compound, space group, theory, remark, result, experiment
tetragonal La4Ni3O10, -, r²SCAN, the magnetic order is undecided, largest atomic moment 1.27 μB; magnetisation 0.05 T; size of the spin polarisation at Fermi level 24 %; lead of parallel spins over the best other order -6 meV per magnetic atom, -
FeZrO4, "P1, no. 1", r2SCAN+U, -, largest atomic moment 3.87 μB; magnetisation 0.03 T; lead of parallel spins over the best other order -196 meV per magnetic atom, -
FeRhO2(SO4), P21/m, r2SCAN+U+rVV10, the magnetic order is undecided, largest atomic moment 3.87 μB; magnetisation 0.18 T; size of the spin polarisation at Fermi level 100 %; lead of parallel spins over the best other order -17 meV per magnetic atom, -
MgFeCu2, "P1, no. 1", r²SCAN, the magnetic order is undecided, largest atomic moment 2.93 μB; magnetisation 0.58 T; size of the spin polarisation at Fermi level 24 %; lead of parallel spins over the best other order 0.0 meV per magnetic atom, -
Mn2Zn, "I4/mmm, no. 139", r²SCAN, -, largest atomic moment 3.72 μB; magnetisation 0.00 T; size of the spin polarisation at Fermi level 0.00 %; lead of parallel spins over the best other order -99.6 meV per magnetic atom, -
FePt3, "I4/mmm, no. 139", r²SCAN, -, largest atomic moment 3.48 μB; magnetisation 0.85 T; size of the spin polarisation at Fermi level 25 %; lead of parallel spins over the best other order 91 meV per magnetic atom, "FePt3 (Cu3Au type, Pm-3m): ordered moment 3.3 μB (for Fe, 0 K, saturation moment); FePt3 (disordered fcc, Fm-3m): saturation moment per atom 1 μB (disordered by cold working, low temperature)"
HoMnPS, "P3m1, no. 156", r2SCAN+rVV10, 4f moments left out, largest atomic moment 3.94 μB; magnetisation 0.00 T; lead of parallel spins over the best other order -184 meV per magnetic atom, -
Ta2S5, "Pm, no. 6", r2SCAN+rVV10, -, largest atomic moment 0.33 μB; magnetisation 0.01 T; size of the spin polarisation at Fermi level 23 %; lead of parallel spins over the best other order -19 meV per magnetic atom, -
Ti2RuO6, "P2_1/c, no. 14", r²SCAN, -, largest atomic moment 0.98 μB; magnetisation 0.00 T; lead of parallel spins over the best other order -171 meV per magnetic atom, -
SrCuS2O6, "P-1, no. 2", r²SCAN, -, largest atomic moment 0.46 μB; magnetisation 0.00 T; lead of parallel spins over the best other order -16 meV per magnetic atom, -
MnNiRhAl2, I4mm, r²SCAN, the magnetic order is undecided, largest atomic moment 3.56 μB; magnetisation 0.71 T; size of the spin polarisation at Fermi level 33 %; lead of parallel spins over the best other order 1 meV per magnetic atom, -
CoSnO4, "Pbcn, no. 60", r2SCAN+U, -, largest atomic moment 0.98 μB; magnetisation 0.00 T; lead of parallel spins over the best other order -12 meV per magnetic atom, -
AgNbSiS4, "P-1, no. 2", r2SCAN+rVV10, -, largest atomic moment 0.20 μB; magnetisation 0.00 T; size of the spin polarisation at Fermi level 0.00 %; lead of parallel spins over the best other order -5 meV per magnetic atom, -
GaCr2VN2, "P-6m2, no. 187", r²SCAN, -, largest atomic moment 2.22 μB; magnetisation 0.00 T; size of the spin polarisation at Fermi level 0.00 %; lead of parallel spins over the best other order -186 meV per magnetic atom, -
Sr2CoN2, I4/mmm, r²SCAN, -, largest atomic moment 2.06 μB; magnetisation 0.00 T; lead of parallel spins over the best other order -11 meV per magnetic atom, -
MnOsIrSn, "F-43m, no. 216", r²SCAN, -, largest atomic moment 3.85 μB; magnetisation 0.00 T; size of the spin polarisation at Fermi level 0.00 %; lead of parallel spins over the best other order -17 meV per magnetic atom, -
PtWCl6, "P2/m, no. 10", r2SCAN+rVV10, -, largest atomic moment 0.46 μB; magnetisation 0.00 T; lead of parallel spins over the best other order -12 meV per magnetic atom, -
Ti2MnFeRuCu, Pmm2, r²SCAN, the magnetic order is undecided, largest atomic moment 3.60 μB; magnetisation 0.13 T; size of the spin polarisation at Fermi level 10 %; lead of parallel spins over the best other order -34 meV per magnetic atom, -
Sr2FeCo2NiP4, "P-4m2, no. 115", r²SCAN, -, largest atomic moment 2.24 μB; magnetisation 0.00 T; size of the spin polarisation at Fermi level 0.00 %; lead of parallel spins over the best other order -87 meV per magnetic atom, -
ZnNi3O4, R3m, r2SCAN+U, -, largest atomic moment 1.66 μB; magnetisation 0.00 T; lead of parallel spins over the best other order -63 meV per magnetic atom, -
ScFe3Si2, "P6/mmm, no. 191", r²SCAN, -, largest atomic moment 2.21 μB; magnetisation 0.00 T; size of the spin polarisation at Fermi level 0.00 %; lead of parallel spins over the best other order -81 meV per magnetic atom, -
ZrFe2Cu, "R-3m, no. 166", r²SCAN, -, largest atomic moment 2.50 μB; magnetisation 0.00 T; size of the spin polarisation at Fermi level 0.00 %; lead of parallel spins over the best other order -17 meV per magnetic atom, -
CoSbO2(PO4), "P2/c, no. 13", r2SCAN+U+rVV10, -, largest atomic moment 2.61 μB; magnetisation 0.00 T; lead of parallel spins over the best other order -3 meV per magnetic atom, -
KSr5Ru3Ta2O18, "R3, no. 146", r²SCAN, -, largest atomic moment 1.40 μB; magnetisation 0.00 T; size of the spin polarisation at Fermi level 0.00 %; lead of parallel spins over the best other order -26.5 meV per magnetic atom, -
Ti4O5N, "I2_12_12_1, no. 24", r²SCAN, -, largest atomic moment 0.62 μB; magnetisation 0.32 T; size of the spin polarisation at Fermi level 88 %; lead of parallel spins over the best other order 9 meV per magnetic atom, -
TiMn2Rh, "P4/mmm, no. 123", r²SCAN, -, largest atomic moment 3.59 μB; magnetisation 0.00 T; size of the spin polarisation at Fermi level 0.00 %; lead of parallel spins over the best other order -15 meV per magnetic atom, -
MnFe2IrO6, "R3, no. 146", r2SCAN+U, -, largest atomic moment 3.89 μB; magnetisation 0.44 T; lead of parallel spins over the best other order -126 meV per magnetic atom, -
FeReF7, "P-1, no. 2", r2SCAN+U+rVV10, -, largest atomic moment 4.05 μB; magnetisation 0.00 T; lead of parallel spins over the best other order -96 meV per magnetic atom, -
Ir4Ge3, "I4/mmm, no. 139", r²SCAN, the magnetic order is undecided, largest atomic moment 0.59 μB; magnetisation 0.14 T; size of the spin polarisation at Fermi level 4 %; lead of parallel spins over the best other order 2 meV per magnetic atom, -
FeTiSnO6, P-31c, r2SCAN+U+rVV10, -, largest atomic moment 4.06 μB; magnetisation 0.12 T; size of the spin polarisation at Fermi level 100 %; lead of parallel spins over the best other order -17 meV per magnetic atom, -
Ag2TaXeF11, "C2/c, no. 15", HSE06+D3, -, largest atomic moment 0.56 μB; magnetisation 0.00 T, -
LiCoTe, "P4/nmm, no. 129", r²SCAN, -, largest atomic moment 1.87 μB; magnetisation 0.00 T; size of the spin polarisation at Fermi level 0.00 %; lead of parallel spins over the best other order -10 meV per magnetic atom, -